| crystal | space group | system | theory | remark | result |
|---|---|---|---|---|---|
| rhombohedral silver bismuth selenide | - | +3% uniaxial strain along [0001], other dimensions held | PBE | - | mean distance to the nearest neighbour 2.946 Å; shortest distance from Ag to its first shell of neighbours 2.927 Å; longest distance from Ag to its first shell of neighbours 2.927 Å |
| NbCr2CN2 | P3m1, trigonal | on the lattice of NbW2CN2 | PBE | doubtful | mean distance to the nearest neighbour 2.174 Å; mean distance from the Cr site to its 6 nearest neighbours 2.153 Å |
| PtIr3GeSi3 | Pm, monoclinic | +2.4% uniaxial strain along [010], other dimensions held | PBEsol | - | mean distance to the nearest neighbour 2.427 Å; shortest distance from Si to its first shell of neighbours 2.398 Å; longest distance from Si to its first shell of neighbours 2.888 Å |
| zinc sulfide | P63mc, hexagonal | +4.5% biaxial strain in the (0001) plane, other dimensions held | PBEsol | - | mean distance to the nearest neighbour 2.358 Å; shortest distance from Zn to its first shell of neighbours 2.357 Å; longest distance from Zn to its first shell of neighbours 2.401 Å |
| zirconium ditelluride | - | two-dimensional crystal, +3% biaxial strain in its plane | PBE | - | mean distance to the nearest neighbour 2.937 Å; height between the outermost atoms 3.482 Å; shortest distance from Zr to its first shell of neighbours 2.937 Å; longest distance from Zr to its first shell of neighbours 2.937 Å |
| cubic K2ReBr6 | Fm-3m | +2% biaxial strain in the (111) plane, other dimensions held | PBE | not the ground state | mean distance to the nearest neighbour 2.808 Å; shortest distance from K to its first shell of neighbours 3.762 Å; longest distance from K to its first shell of neighbours 3.844 Å |
| SiGe | R3m, rhombohedral | on the lattice of SiSn | PBE | - | mean distance to the nearest neighbour 2.600 Å; mean distance from the Ge site to its 4 nearest neighbours 2.648 Å |
| ZrSSe | P-3m1, trigonal | on the lattice of SnSSe | PBE+D3(BJ) | - | mean distance to the nearest neighbour 2.613 Å; mean distance from the Zr site to its 6 nearest neighbours 2.637 Å |
| B2 YRh | Pm-3m, cubic | -2.25% uniaxial strain along [001], other dimensions held | PBEsol | - | mean distance to the nearest neighbour 2.907 Å; shortest distance from Y to its first shell of neighbours 2.907 Å; longest distance from Y to its first shell of neighbours 2.907 Å |
| rock-salt cadmium selenide | - | +3.6% uniaxial strain along [111], other dimensions held | PBE | - | mean distance to the nearest neighbour 2.906 Å; shortest distance from Se to its first shell of neighbours 2.906 Å; longest distance from Se to its first shell of neighbours 2.906 Å |
| InHgAsS3 | Cc, monoclinic | +1.5% biaxial strain in the (001) plane, other dimensions held | PBE | - | mean distance to the nearest neighbour 2.435 Å; shortest distance from As to its first shell of neighbours 2.266 Å; longest distance from As to its first shell of neighbours 2.357 Å |
| Mn2FeNi3 | Pmmm, orthorhombic | +4.5% shear strain between [010] and [100] | PBEsol | - | mean distance to the nearest neighbour 2.445 Å; shortest distance from Fe to its first shell of neighbours 2.430 Å; longest distance from Fe to its first shell of neighbours 2.628 Å |